When HfC (Fm-3m) is measured, the work function is 3.4 eV. r²SCAN gives the (110) surface of rock-salt HfC in Fm-3m (9.9 Å film) a work function of 3.42 eV. revPBE gives a (10-10) film of AuS (about 10 Å thick) a work function of 5.48 eV. optB88-vdW gives a tetragonal LaSbTe(001) slab in P4/nmm (9.4 Å thin film) (remark: doubtful) a work function of 5.43 eV. GGA-PBEsol gives a tetragonal BaRhAgAs₂(100) slab in I4̄m2 (8.9 Å thin film) a work function of 3.94 eV. GGA-PBEsol gives an orthorhombic Fe₃Co₂(010) slab in Fmmm (6.0 Å thin film) a work function of 5.02 eV. WC gives a Si-XII(101̄1) slab (H-capped slab of thickness 19.6 Å) a work function of 4.10 eV. GGA-PBEsol gives a CsCl-type MnRh(110) slab (12.7 Å thin film) a work function of 4.59 eV. Experimentally, NbN (phase not stated) has a work function of 3.92 eV. GGA-PBEsol gives a WC-type NbN(112̄0) slab in P6̄m2 (10.3 Å thin film) a work function of 4.13 eV.